Simulation summary

barium iridium rhodium boride BaIrRhB2 (space group I-4m2), H(i)⁰, 25-atom supercell, elemental reference states | HSE (remark: doubtful: it includes the strain energy of another functional's geometry) | E_f -0.6 eV
SrY2F8 (space group C2) | r2SCAN+SOC (remark: doubtful: it includes the strain energy of another functional's geometry) | formation energy per atom -4.4 eV per atom
intermetallic Au3CuIn2Sn6 (space group P-3m1) | r²SCAN | density of states within about 0.4 eV of the Fermi energy 0.387 states/eV per atom
Y5Ge2O12 (space group C2/m) | r²SCAN | density of states within about 0.4 eV of the Fermi energy 0.639 states/eV per atom
scandium tin oxide Sc6Sn2O, film with its surfaces parallel to the (0001) planes, ~10 Å thick, indexed on the ordered crystal's axes, outermost Sc replaced by Ga | HSE | density of states within about 0.2 eV of the Fermi energy 0.479 states/eV per atom
GdZnAsO (space group P4/nmm), As(Gd)⁰, cell size N_atoms = 32 | GGA-PBEsol | mean radial shift ⟨Δr⟩ of the defect's first neighbours (negative if inward) -0.117 Å | max. displacement of host atoms 0.123 Å
Ti2TaAl9 (space group Fmmm) | GGA-PBEsol | density of states within about 0.4 eV of the Fermi energy 0.357 states/eV per atom
zirconium titanium nitride Zr3TiN4 (space group I4/mmm), H(i)⁰, cell size N_atoms = 32 | HSE | density of states within about 0.4 eV of the Fermi energy 0.316 states/eV per atom
Lu3TeSe2H3 (space group R32) | HSE | enthalpy of mixing ΔH_mix from the P-6m2 end members LuTeH and LuSeH 25.66 meV/atom
vanadium selenide VSe2 (space group P-6m2), As(Se) (site 1 of 4), site fraction 1/24 | r2SCAN+D3(BJ) | density of states within about 0.4 eV of the Fermi energy 0.391 states/eV per atom | spin polarization around the Fermi energy 33.94 % | total magnetic moment per cell 13 μB | highest spin moment of any atom 1.285 μB
6H-perovskite Ba3LaRu2O9, Ru(Ba)⁰ (9-fold site), 30-atom supercell, elemental reference states | GGA-PBEsol (remark: doubtful) | E_f 7.7 eV
intermetallic W2CoPt (space group I4/mmm), Co(W)⁰, cell size N_atoms = 36 | r2SCAN+rVV10 | density of states within about 0.4 eV of the Fermi energy 0.621 states/eV per atom | spin polarization around the Fermi energy 15.78 % | total magnetic moment per cell 9.172 μB | highest spin moment of any atom 1.823 μB